Simulation summary

We ran r2SCAN meta-GGA on In$_2$Zr$_6$P$_3$S$_6$ [P6$_3$/m] and found that its formation energy per atom is -1.49 eV/atom.
When the (111) surface plane of Mg$_3$Ni$_{20}$B$_6$ [Fm$\bar{3}$m] is calculated with r2SCAN meta-GGA, the adsorption energy of intact CO (r²SCAN) is -2.25 eV.
We ran r2SCAN meta-GGA on NbFeBeAl [F$\bar{4}$3m] and found that its atomic volume is 12.4 Å3/atom.
When Ti$_6$RhGa [P$\bar{6}$m2] is calculated with r2SCAN meta-GGA, the largest local moment is 0.75 Bohr magnetons, the magnetization is 0.08 T, the absolute spin polarisation at the Fermi level is 37 % and the min(E$_{non}$-FM) − E$_{FM}$ is -14 meV per magnetic atom.